First-principles data

* RuAl (space group Pm-3m), free-standing 1.05 nm thick (110) film, 5 atomic layers, with 7.9 H atoms/nm² adsorbed in an ordered layer on the top face, 300 K, current along [001], by projection on atomic spheres: r2SCAN (remark: magnetic here, unlike the bulk, perhaps spuriously; functionals differ widely on its moments) share of the ballistic conductance (on the adsorbed H) 0.2 %, share of the ballistic conductance (layer 1 from the top, Al/Ru) 18.0 %, share of the ballistic conductance (layer 2 from the top, Al/Ru) 17.3 %, share of the ballistic conductance (layer 3 from the top, Al/Ru) 20.6 %, share of the ballistic conductance (layer 4 from the top, Al/Ru) 20.2 %, share of the ballistic conductance (layer 5 from the top, Al/Ru) 23.7 %
* zinc-blende Si$_{0.5}$Ge$_{0.5}$, Si-site Co (Co$_\text{Si}$), chemically ordered alloy, total spin moment of 1 μ_B in the 0 charge state and 2 μ_B in the -1 charge state: DD-r²SCAN (remark: may be a broken-symmetry spin state; the carrier changes its orbital on the way; such barriers missed their lab check, and real ones can be far lower) Marcus capture barrier (electron capture at charge 0) 1.75 eV
* α-cristobalite SiO$_{2}$(101) slab with single (Q3) silanols at a coverage of 4.9 nm⁻², surface O atom (bonded to H and Si, and to Hf of the adsorbate; level with the adsorbate-free surface's top heavy atom) beside the adsorbed product of the step O-Hf(NEtMe)3* + H2Se → O-Hf(NEtMe)2(SeH)* + HNEtMe (earlier: Hf(NEtMe)4 binds at O-H and loses NEtMe as HNEtMe), surface coverage 0.61 nm⁻²: r²SCAN on r²SCAN+rVV10 geometries (remark: the product may have lower forms) Bader charge of O (ground state) -1.49 e, Bader charge of O (with the core hole, counting its charge) -0.91 e
* adsorbed IrI on Ir(111): rev-vdW-DF2 net Bader charge on the adsorbate -0.09 e, work function change on adsorption (one adsorbate per 1.03 nm²) -0.26 eV, highest harmonic wavenumber of the adsorbate 232 cm-1
* uncovered (111) face of copper, C atom (bonded to N and 2 C; C-N 1.36 Å, C-C 1.39 to 1.41 Å) of intact adsorbed benzotriazole, surface coverage 1.14 nm⁻²: RPBE ΔSCF on r²SCAN+rVV10 geometries (remark: its lab check passed, but had no case like this) core-level C 1s binding energy (from the Fermi level, calibrated to one measured line) 286.16 eV
* gas-phase dissociative ionization e⁻ + SnMe3(NHMe) → SnMe2(NHMe) + CH3⁺ + 2 e⁻: ωB97M-V//ωB97X-D3(BJ) (remark: not checked against measurements) thermochemical threshold energy at 0 K 12.59 eV
* H/Ge(110), reaction GeCl2(g) + H* → GeHCl2* (insertion in a surface bond) at a surface Ge atom, in-plane supercell area 1.36 nm²: rev-vdW-DF2//r²SCAN+rVV10 (remark: not checked against measurements) activation barrier (from the adsorbed state) 1.22 eV, transition-state energy (relative to the separated reactants) 0.65 eV, reverse barrier 1.45 eV
* ZnMe2 adsorbed on fluorinated bixbyite In2O3(111), with 10.1 F per nm², intact molecule, surface coverage 0.56 nm^-2: r²SCAN+rVV10 (remark: the gap nearly closes, so it's sensitive to the cell and method; one of several forms of this termination; at best metastable, as a reacted form is lower in r2SCAN+rVV10) nonlocal dispersion term of the adsorption energy -0.27 eV
* uncovered (110) face of molybdenum, band of the in-plane vibration of H bonded to three Mo (the higher in wavenumber of 2 such; one mode per cell) at the reacting site before the step Cl* + H* → HCl (earlier: HCl dissociates at a bond to H), 1.1 nm² per periodic cell: rev-vdW-DF2 (remark: such values missed their lab check in r2SCAN+rVV10) harmonic wavenumber 878 cm-1
* gas-phase dissociative electron attachment e⁻ + InH3(NMe3) → InH2(NMe3) + H⁻: ωB97M-V//ωB97X-D3(BJ) (remark: not checked against measurements) thermochemical threshold energy at 0 K 2.45 eV
* (110)-oriented MgF$_{2}$ surface, reaction Mg* + 2 F* + 2 H2(g) → Mg vacancy + MgH2(g) + 2 HF(g) at a top Mg atom (originally bonded to 5 F), 1.58 nm² slab cell: rev-vdW-DF2//r²SCAN+rVV10 (remark: r2SCAN+rVV10 missed its lab check on which materials etch) overall reaction energy per atom removed 8.79 eV
* hydroxylated (-111) surface of monoclinic ZrO$_{2}$, with 4.5 bridging OH groups per nm², reaction O-H* + Mo(PhEt)2 → O-Mo(PhEt)(PhEt·H)* (Mo(PhEt)2 = bis(ethylbenzene)molybdenum), in-plane cell area 1.33 nm²: optB88-vdW//r²SCAN+rVV10 (remark: r2SCAN+rVV10 missed its lab check on barriers; a lower path may exist) activation barrier (from the adsorbed state) 1.28 eV, transition-state energy (relative to the separated reactants) 0.03 eV